Computed values

## Zn3 cluster adsorbed on clean AlN(10-10), unreacted with the surface
PBEsol results
remark: the same calculation in r2SCAN+rVV10 missed its lab check; the flat form isn't level
energy of the heaped or upright form less the flat-lying form: 0.29 eV